Computed values

InAsSe in Pnma, no. 62 / rev-vdW-DF2 / formation energy: -0.32 eV/atom